DFT results

Calculations on AsSe2 (C2/m) with HSE06+D3 yield a lattice parameter a of 15.51 Å, a unit cell dimension b of 3.833 Å, a c-axis lattice parameter of 12.27 Å, a D_calc of 5.139 g/cm^3, a mean nearest-neighbour distance of 2.367 Å and a lattice parameter β (conventional cell) of 124.4 degrees. With rev-vdW-DF2, we obtain for neutral Se on the Ta site (SeTa) in TaNb2WSe8 (Pmm2) (48-atom host supercell, chemical potentials taken from the elemental phases) a formation enthalpy of 3.4 eV. With r2SCAN+D3(BJ), we obtain for a substitutional Br impurity at the O site (BrO) (site 3 of 4) in Be2La2O5 (C2/c) (1 of 20 replaced) a M_tot per cell of 1 μB and a maximum site-projected spin moment of 0.172 μB. With r2SCAN+rVV10, we obtain for Ru2CoNi2Al3 (R3m) an electronic DOS in a window of about ±0.2 eV centered on the Fermi energy of 0.562 states/eV per atom, a spin polarization P close to the Fermi level of -55.79 % and a maximum site-projected spin moment of 2.171 μB. Calculations on the (10-10) facet of YCuPb (P63mc) (3.9 Å slab) with r2SCAN meta-GGA yield a surface energy per unit area of 1.2 J/m^2. Calculations on CaIn2PbBr6 (R3) with r2SCAN meta-GGA yield a lattice parameter a of 8.030 Å and a c-axis lattice parameter of 19.85 Å. With PET-OMAD-S (machine-learned potential), we obtain for the (010) surface of CaRhZn (Pnma) (13.1 Å film) a surface energy per unit area of 1.0 J/m^2. With HSE06 hybrid DFT, we obtain for the (001) surface of YAgS2 (P-421m) (12.2 Å film) a CBM depth below vacuum of 3.2 eV. With PET-OMat-S (machine-learned potential), we obtain for Ba2Pd4As2BiSb (Cmcm) a compression modulus of 66 GPa. With r2SCAN+rVV10, we obtain for the (010) facet of HfNbNiSi2 (C2/m) (7.6 Å slab) a work function Φ of 4.4 eV. Calculations on a substitutional S impurity at the N site (SN) (next to 6 Al) in YSc2Al3N6 (P-3m1) (1 of 24 replaced) with HSE06 hybrid DFT yield a calculated largest gap near EF of 0.874 eV and a calculated HOMO-LUMO gap of 0.000 eV. With r2SCAN+rVV10, we obtain for a substitutional Nb impurity at the Al site (NbAl) in AlSb (1 of 16 replaced) a M_tot per cell of 2 μB and a maximum site-projected spin moment of 1.475 μB. With DFT (PBEsol), we obtain for a substitutional As impurity at the N site (AsN) (site 6 of 7) in Sc3In2Ga2N7 (R3m) (x_As = 3.57%) a calculated largest gap near EF of 0.844 eV and a calculated HOMO-LUMO gap of 0.844 eV. Calculations on the neutral Ir vacancy (VIr) (site 1 of 3) in Ti6WIr5 (Cmmm) (calculated in a cell of 36 atoms) with r2SCAN meta-GGA yield an electronic DOS in a window of about ±0.4 eV centered on the Fermi energy of 0.648 states/eV per atom. With SOGGA, we obtain for TiO (P-62m) an electronic DOS in a window of about ±0.4 eV centered on the Fermi energy of 0.264 states/eV per atom. Calculations on the (10-10) facet of BaIrO3 (P63mc) (9.9 Å slab) with MACE-MPA-0 (machine-learned potential) yield a surface energy per unit area of 0.5 J/m^2. Calculations on the (100) facet of NpAsS (P4/nmm) (9.5 Å slab) with DFT (PBEsol) yield an electronic DOS in a window of about ±0.2 eV centered on the Fermi energy of 1.863 states/eV per atom, a spin polarization P close to the Fermi level of 96.02 % and a maximum site-projected spin moment of 3.314 μB. Calculations on a substitutional Se impurity at the Ni site (SeNi) in Ni2SiO4 spinel (1 of 8 replaced) with r2SCAN meta-GGA yield a ΔE_sub of 5.6 eV. Calculations on Sc8FeCu2 (C2/m) with DFT (PBEsol) (remark: without LO-TO splitting) yield a maximum zone-center phonon frequency (no LO-TO splitting) of 272 cm-1. Calculations on a substitutional Pd impurity at the Cu site (PdCu) in AgCu4Bi (F-43m) (1 of 16 replaced) with optB88-vdW yield an electronic DOS in a window of about ±0.4 eV centered on the Fermi energy of 0.295 states/eV per atom. Calculations on VRu3 (Cmcm) with DFT-LDA yield an electronic DOS in a window of about ±0.4 eV centered on the Fermi energy of 1.162 states/eV per atom. With DFT (PBEsol), we obtain for BaVNiP2 (I-4m2) a S-wave velocity of the polycrystalline material of 2.939 km/s and an elastic Debye temperature θD of 366.8 K. With DFT (PBEsol), we obtain for PbCdSn2Se4 (C2/m) a lattice parameter a of 13.77 Å, a unit cell dimension b of 4.200 Å, a c-axis lattice parameter of 7.298 Å, a D_calc of 6.978 g/cm^3, a mean nearest-neighbour distance of 2.896 Å and a lattice parameter β (conventional cell) of 100.1 degrees. Calculations on Hf substituting for Ta in TaZn2Al5 (C2/m) (1 in 4) with r2SCAN+D3(BJ) yield an electronic DOS in a window of about ±0.4 eV centered on the Fermi energy of 0.339 states/eV per atom. With MACE-MPA-0 (machine-learned potential), we obtain for a 2D sheet of Pb2SBr2 (Cmcm) (1 monolayer) (remark: doubtful: it includes the strain energy of another functional's geometry) an E_form of -0.8 eV/atom. With r2SCAN meta-GGA, we obtain for the (001) facet of K2CdSnS4 (I-42m) (13.4 Å slab) a VBM depth below vacuum of 6.1 eV. With DFT (PBEsol), we obtain for Pd3Hg4 (Immm) an electronic DOS in a window of about ±0.4 eV centered on the Fermi energy of 0.331 states/eV per atom. Calculations on the (100) facet of Ru4Ir5 (I4/mmm) (8.1 Å slab) with DFT (PBEsol) yield a work function Φ of 4.8 eV. Calculations on a substitutional Al impurity at the Ga site (AlGa) in AgCd2GaSe4 (Pm) (1 of 4 replaced) with r2SCAN meta-GGA yield a calculated HOMO-LUMO gap of 0.043 eV. Calculations on V4Co4Si3Ge (P-43m) with WC (remark: doubtful: it includes the strain energy of another functional's geometry) yield a mixing enthalpy with respect to F-43m VCoSi and F-43m VCoGe of 0.583 meV/atom. Calculations on the (010) facet of Ti3Ru3Ni2Al2 (Amm2) (6.2 Å slab) with r2SCAN meta-GGA yield a mean nearest-neighbour distance of 2.530 Å, a slab thickness between the outermost nuclei of 4.365 Å and a minimum interatomic distance of 2.422 Å. With DFT (PBEsol), we obtain for V2MoAl (P42/mmc) an electronic DOS in a window of about ±0.4 eV centered on the Fermi energy of 1.197 states/eV per atom, a Voigt–Reuss–Hill shear modulus of 60.32 GPa, a VRH-averaged elastic modulus E of 164.0 GPa, an elastic modulus C11 of 331.0 GPa, an elastic modulus C12 of 119.8 GPa and an elastic modulus C13 of 140.9 GPa.